DFT results

ordered NiGe0.5Si0.5(001) surface (No. 11), 17.0 Å film
functional: PET-OMat-S (machine-learned potential)
surface energy: 1.25 J/m²

InSc2N3(010) surface (No. 71), 6.8 Å film
functional: LDA
remark: doubtful: it includes the strain energy of another functional's geometry
surface energy: 1.31 J/m²

GeSiO4 (Cmmm), (010) surface, 9.2 Å film
functional: rigid-ion Morse (force field)
surface energy: 1.95 J/m²

LaY(11-20) surface (No. 160), 3.7 Å film
functional: GGA-PBE
surface energy: 0.98 J/m²

tellurium(100) surface (No. 65), 6.8 Å film
functional: LDA
surface energy: 0.33 J/m²

CaF2-type cobalt disilicide(111) surface, 6.1 Å film
functional: LDA
surface energy: 1.73 J/m²

chalcopyrite copper aluminium disulphide(110) surface, 7.5 Å film
functional: PET-MAD-S 1.6 (machine-learned potential)
surface energy: 0.61 J/m²

Ni2AsBi(11-20) surface (No. 187), 7.6 Å film
functional: GGA-PBE
surface energy: 0.73 J/m²

B20 manganese silicide(001) surface, 4.5 Å film
functional: WC
remark: doubtful: it includes the strain energy of another functional's geometry
surface energy: 2.37 J/m²

titanium monosilicide(010) surface (No. 65), 12.3 Å film
functional: SevenNet-l3i5 (machine-learned potential)
surface energy: 1.22 J/m²

MoGe2 (Pnma), (001) surface, 17.1 Å film
functional: SevenNet-l3i5 (machine-learned potential)
surface energy: 1.84 J/m²

ordered Mg0.75Zn0.25O(010) surface (No. 12), 6.0 Å film
functional: rigid-ion Morse (force field)
surface energy: 1.98 J/m²

CsBrF(110) surface (No. 139), 9.1 Å film
functional: LDA
remark: doubtful: it includes the strain energy of another functional's geometry
surface energy: 0.17 J/m²

sphalerite zinc monoselenide(110) surface, 15.9 Å film
functional: MACE-MPA-0+D3(BJ) (machine-learned potential)
surface energy: 0.56 J/m²
observed: surface energy = 0.6 J/m² ((110) face, fracture energy, fracture experiments)

ordered AlP0.5As0.25Sb0.25(11-20) surface (No. 160), 8.1 Å film
functional: r²SCAN
surface energy: 0.75 J/m²

Fe2SeTe (Pmmn), (100) surface, 7.8 Å film
functional: MACE-MPA-0 (machine-learned potential)
surface energy: 0.12 J/m²